Computed values

| compound | symmetry | case | method | remark | result |
|---|---|---|---|---|---|
| C | Fd-3m | intrinsic stacking fault on (111), with 10×10²⁰ free holes per cm³ | LDA on r²SCAN geometries | not checked against measurements | planar fault energy 261 mJ/m² |
| GaAs | P6_3mc | extrinsic (extra-plane) stacking fault on (0001) | HSE06 on r²SCAN geometries | not checked against measurements | planar fault energy -71.0 mJ/m² |
| I2 stacking fault on (0001) in a random wurtzite Zn0.833Cd0.167O alloy | - | unsegregated | HSE06 on r²SCAN geometries | the same calculation in r2SCAN missed its lab check | fault energy γ 81.3 mJ/m² |
| GaP | F-43m | intrinsic SF on (111), electron concentration 10×10²⁰ cm⁻³ | LDA on r²SCAN geometries | not checked against measurements | planar fault energy 29.6 mJ/m² |